DFT results

| crystal | symmetry | system | method | result | observed |
|---|---|---|---|---|---|
| CsRbAg4I6 | Amm2 | -2.4% uniaxial strain parallel to [010] | GGA-PBEsol | electron band mass 0.25 m_0 | - |
| HfZr3O8 | P-4m2 | +1.5% biaxial strain in the (001) plane, other dimensions held | GGA-PBE | strain energy 8.403 meV/atom; average of the two in-plane principal stresses (tension taken as positive) 7.847 GPa | - |
| V2O3 | Pnma | - | TPSS | mean density of states in a window of roughly ±0.4 eV centred on EF 0.530 states/eV per atom; spin polarization ratio near the Fermi energy 65.45 %; largest local spin magnetic moment μ_spin 1.668 Bohr magnetons | V2O3 (monoclinic, C2/c): ordered moment 1.25 μB (for V, antiferromagnetic phase) |
| BaAl2ZrO6 | P4/mmm | - | BLYP | electron band mass 0.63 m_0 | - |
| NiZnTi2O6 | R3 | -3% uniaxial strain parallel to [1-100] | WC | largest local spin magnetic moment μ_spin 1.512 Bohr magnetons | - |
| W6AlSiC4 | P-6m2 | - | GGA-PBEsol | ΔEf 0.10 eV per atom | - |
| Hf2TiSnS8 | Cm | -1.5% (100) biaxial strain | PBE+D3(BJ) | cell volume per atom 20.6 Å³ per atom | - |
| Th3Tl5 | Cmcm | - | r²SCAN | longest Th–neighbour distance in the first coordination sphere 3.609 Å | - |